When O substituting for N (next to 4 Ti and 2 Zr) in ZrTiN2 (P4/mmm) (25% O) is calculated with GGA-PBE, the lattice constant a is 3.163 Å, the lattice constant c is 4.431 Å, the mean distance from the doped site to its 6 nearest neighbours is 2.251 Å and the change in volume per atom is 0.535 %.
We ran GGA-PBEsol on the (11-20) surface of CuGa2SiN4 (P-6m2) (4.8 Å film) and found that its density of states within about 0.2 eV of the Fermi level is 0.371 states/eV per atom.
When a two-dimensional (2D) nanosheet of NbMoS4 (Pmma) (2-layer stack) is calculated with PBE+D3(BJ), the work function is 6.00 eV.
We ran GGA-PBEsol on a neutral aluminum-site vacancy (V_Al) in AlGaF6 (P4/mmm) (32-atom supercell) and found that its mean outward shift of the defect site's first shell of neighbours is 0.006 Å and its largest shift of a host atom is 0.061 Å.